Simulation summary

Formula, Symmetry, Method, Remark, Calculated band gap [eV]
orthorhombic ErTlF₄, Cmcm, HSE06, 4f levels left out, 5.4